First-principles data

Calculations on MgLa2HfO6 in R-3 with HSE06 hybrid DFT yield a volume of 13 Å³ per atom.
With r2SCAN meta-GGA, we obtain for an orthorhombic Ni2AgCu5(110) slab in #25 (8.3 Å thick) a surface energy of 1.5 J/m².
Calculations on a neutral vanadium-on-Mn antisite in orthorhombic TiV2Mn in #71 (supercell of 36 atoms) with r2SCAN meta-GGA yield a mean outward shift of the defect site's first shell of neighbours of 0.043 Å and a largest shift of a host atom of 0.065 Å.
Calculations on a Zn-for-In substitution (Zn_In) in hexagonal ScZrIn in #194 (substituted fraction x = 1/12) with r2SCAN meta-GGA yield a lattice constant a of 5.019 Å, a lattice constant c of 6.157 Å and a change in volume per atom of -0.733 %.
With optB88-vdW, we obtain for Nb4BSi in P4/mcc a density of states within about 0.4 eV of the Fermi level of 0.517 states/eV per atom.
Calculations on a neutral Cd-on-Sn antisite (Cd_Sn) in rhombohedral ordered CdSn0.5Si0.5O3 in #146 (supercell of 40 atoms) with PBE0 (remark: doubtful) yield a calculated widest gap near the Fermi level of 1.840 eV.
With r2SCAN meta-GGA, we obtain for a Zn-for-Ga substitution (Zn_Ga) in tetragonal Zr2GaSb3 in #115 (substituted fraction x = 1/4) a lattice constant a of 3.933 Å, a lattice constant c of 8.761 Å, a mean distance from the doped site to its 8 nearest neighbours of 2.902 Å and a change in volume per atom of -0.033 %.
With MACE-MPA-0 (machine-learned potential), we obtain for Ga substituting for Al (next to 1 Ag, 6 Al and 5 Cu) in Ag3Cu2Al5 in Cm (1 in 15) a substitution energy of 0.1 eV.
With DFT (PBEsol), we obtain for a Cu-for-Sn substitution (Cu_Sn) (4-fold site) in monoclinic ordered Mg1.5Cd0.5SnO3 in #6 (substituted fraction x = 1/4) a calculated gap between filled and empty levels of 0.346 eV.
Calculations on the (001) surface of Rh2Pt3 in I4/mmm (9.7 Å film) with DFT (PBEsol) yield a surface energy of 2.1 J/m².
Calculations on a monoclinic LaBrI2(001) slab in #11 (22.5 Å thick) with SOGGA yield an ionization potential of 6.4 eV.
With MACE-MPA-0 (machine-learned potential), we obtain for the neutral Al vacancy (V_Al) (next to 4 Al, 4 Ta and 4 Ti) in orthorhombic Ti2TaAl3 in #65 (36-atom cell, μi = μi(pure element)) a formation energy of 2.8 eV.